DFT results

Formula	System	Method	Remark	Result
unsupported (111) nanosheet comprising 5 cationic layers of orthorhombic Pca21-HfO₂	polar axis c, in-plane lattice relaxed, with areas as cut, with 1 × (OH⁻ added on the positive face and H⁺ added on the negative face) per 45 Å² cell	r2SCAN on r2SCAN+rVV10 geometries	not checked against measurements	surface energy (mean of both faces, relative to the crystal and free H2O at 0 K) 1.01 J/m2; energy relative to the bulk monoclinic (P21/c) phase and free H2O at 0 K 344.8 meV per cation; energy of the crystal that it was cut from relative to the bulk monoclinic (P21/c) phase 61.7 meV per cation; energy change from the bare film (per pair of charges put on the faces, taking up H2O, negative if favorable) -2.640 eV
M-phase (P21/c) ZrO₂ (100) film with 6 layers of metal ions and vacuum on both sides	after adsorption of 1 HCl per 28 Å² on each of the two surfaces	r2SCAN+rVV10	not checked against measurements	surface energy (mean of both faces, relative to the crystal and free HCl at 0 K) 0.75 J/m2; energy relative to the bulk monoclinic (P21/c) phase and free HCl at 0 K 216.7 meV per cation; energy change from the bare film (per HCl taken up, negative if favorable) -2.072 eV
a free-standing (001) film of 6 cation layers cut from antipolar orthorhombic (Pbca) Hf0.5Zr0.5O2	indexed on a 10.0 × 5.2 × 5.1 Å cell, Hf and Zr in alternate planes, at +3% biaxial strain, bare	LDA on r2SCAN+rVV10 geometries	not checked against measurements	surface energy (mean of both faces, relative to the equally strained crystal) 1.81 J/m2; energy relative to the bulk monoclinic (P21/c) phase without strain 685.4 meV per cation; energy of the equally strained crystal that it was cut from relative to the bulk monoclinic (P21/c) phase without strain 160.0 meV per cation; magnitude of the difference between its faces' vacuum levels 0.00 eV